HfTa5W6 (space group Immm, No. 71)
functional: r²SCAN
mean Bader charge (Hf): 1.22 e
mean Bader charge (Ta): 0.67 e
mean Bader charge (W): -0.76 e

Eu3Ga4Ge6 (space group C2/m, No. 12)
functional: r²SCAN
mean Bader charge (Eu): 1.30 e
mean Bader charge (Ga): 0.09 e
mean Bader charge (Ge): -0.71 e

La2Si6Zn3 (space group Cmcm, No. 63)
functional: r²SCAN
mean Bader charge (La): 1.45 e
mean Bader charge (Zn): 0.08 e
mean Bader charge (Si): -0.53 e

MnCl2·2H2O (space group C2/m, No. 12)
functional: r2SCAN+U+rVV10
mean Bader charge (Mn): 1.53 e
mean Bader charge (O): -1.26 e
mean Bader charge (H): 0.62 e
mean Bader charge (Cl): -0.75 e

Cs3O3Sb (space group P213, No. 198)
functional: r2SCAN+rVV10
mean Bader charge (Cs): 0.81 e
mean Bader charge (Sb): 1.61 e
mean Bader charge (O): -1.35 e

Mo12Al3Si (space group Pmmm)
functional: r²SCAN
mean Bader charge (Mo): -0.23 e
mean Bader charge (Al): 1.15 e
mean Bader charge (Si): -0.65 e

FeB-type zirconium monogermanide
functional: r²SCAN
mean Bader charge (Zr): 1.36 e
mean Bader charge (Ge): -1.36 e

BrPo (space group C2/m, No. 12)
functional: r2SCAN+rVV10
mean Bader charge (Po): 0.49 e
mean Bader charge (Br): -0.49 e

double perovskite La2NaO6Ru
functional: r²SCAN
mean Bader charge (Na): 0.86 e
mean Bader charge (La): 2.17 e
mean Bader charge (Ru): 2.09 e
mean Bader charge (O): -1.21 e

Ba2MgSi3Zn4 (space group P-4m2, No. 115)
functional: r²SCAN
mean Bader charge (Ba): 1.19 e
mean Bader charge (Mg): 1.39 e
mean Bader charge (Zn): -0.27 e
mean Bader charge (Si): -0.89 e

Y6SiP2Te3 (space group C2/m)
functional: r2SCAN+rVV10
mean Bader charge (Y): 1.74 e
mean Bader charge (Si): -2.17 e
mean Bader charge (P): -2.04 e
mean Bader charge (Te): -1.41 e

AuLa2Pd4Sb3 (space group P-4m2, No. 115)
functional: r²SCAN
mean Bader charge (La): 1.65 e
mean Bader charge (Pd): -0.62 e
mean Bader charge (Au): -0.53 e
mean Bader charge (Sb): -0.09 e

BKSe3Tl2 (space group P21/m, No. 11)
functional: r2SCAN+rVV10
mean Bader charge (K): 0.83 e
mean Bader charge (Tl): 0.51 e
mean Bader charge (B): 0.93 e
mean Bader charge (Se): -0.92 e

Co2Se2Y7 (space group Imm2, No. 44)
functional: r²SCAN
mean Bader charge (Y): 1.21 e
mean Bader charge (Co): -2.62 e
mean Bader charge (Se): -1.63 e

MoO8P2 (space group Pnma, No. 62)
functional: r²SCAN
mean Bader charge (Mo): 2.95 e
mean Bader charge (P): 3.90 e
mean Bader charge (O): -1.34 e

RuRh3Al4 (space group Pmmm)
functional: r²SCAN
mean Bader charge (Ru): -2.31 e
mean Bader charge (Rh): -2.02 e
mean Bader charge (Al): 2.10 e

cubic hafnium pyrophosphate (space group Pa-3, No. 205)
functional: r²SCAN
mean Bader charge (Hf): 2.89 e
mean Bader charge (P): 3.95 e
mean Bader charge (O): -1.54 e

Sr5NpN5 (space group C2)
functional: r²SCAN
mean Bader charge (Sr): 1.35 e
mean Bader charge (Np): 2.23 e
mean Bader charge (N): -1.72 e

Cl6K2Po (space group P21/c, No. 14)
functional: r2SCAN+rVV10
mean Bader charge (K): 0.87 e
mean Bader charge (Po): 2.00 e
mean Bader charge (Cl): -0.62 e

B2Co5Y2 (space group Cmcm, No. 63)
functional: r²SCAN
mean Bader charge (Y): 1.53 e
mean Bader charge (Co): -0.42 e
mean Bader charge (B): -0.49 e

Ag2CuPSe4 (space group I-4, No. 82)
functional: r²SCAN
mean Bader charge (Ag): 0.36 e
mean Bader charge (Cu): 0.44 e
mean Bader charge (P): 0.50 e
mean Bader charge (Se): -0.41 e

C22H14Cl2F4N6O2Zn (space group C2, No. 5)
functional: r2SCAN+rVV10
mean Bader charge (Zn): 1.18 e
mean Bader charge (C): 0.49 e
mean Bader charge (O): -1.21 e
mean Bader charge (N): -1.32 e
mean Bader charge (H): 0.18 e
mean Bader charge (Cl): -0.67 e

Ag2BaO4Ti (space group I222, No. 23)
functional: r²SCAN
mean Bader charge (Ag): 0.57 e
mean Bader charge (Ba): 1.58 e
mean Bader charge (Ti): 2.18 e
mean Bader charge (O): -1.23 e

AlAu4La (space group Cmmm, No. 65)
functional: r²SCAN
mean Bader charge (La): 1.72 e
mean Bader charge (Au): -0.87 e
mean Bader charge (Al): 1.75 e

Ga12RhY4 (space group Im-3m, No. 229)
functional: r²SCAN
mean Bader charge (Y): 1.55 e
mean Bader charge (Rh): -0.97 e
mean Bader charge (Ga): -0.44 e

GeNiSn (space group F-43m, No. 216)
functional: r²SCAN
mean Bader charge (Ni): -0.42 e
mean Bader charge (Sn): 0.51 e
mean Bader charge (Ge): -0.09 e

Sr5Si4 (space group C2/m)
functional: r²SCAN
mean Bader charge (Sr): 1.27 e
mean Bader charge (Si): -1.58 e

IrK4O6 (space group R-3c, No. 167)
functional: r²SCAN
mean Bader charge (K): 0.86 e
mean Bader charge (Ir): 2.50 e
mean Bader charge (O): -0.99 e

BaCa2Pd9 (space group R-3m, No. 166)
functional: r²SCAN
mean Bader charge (Ba): 1.27 e
mean Bader charge (Ca): 1.40 e
mean Bader charge (Pd): -0.45 e

Y4AuGaO (space group Cmcm)
functional: r²SCAN
mean Bader charge (Y): 1.61 e
mean Bader charge (Au): -2.60 e
mean Bader charge (Ga): -2.28 e
mean Bader charge (O): -1.55 e

LaNiSi3 (space group I4mm, No. 107)
functional: r²SCAN
mean Bader charge (La): 1.50 e
mean Bader charge (Ni): -0.74 e
mean Bader charge (Si): -0.25 e

HfNiZr (space group Fddd, No. 70)
functional: r²SCAN
mean Bader charge (Hf): 0.72 e
mean Bader charge (Zr): 0.77 e
mean Bader charge (Ni): -1.50 e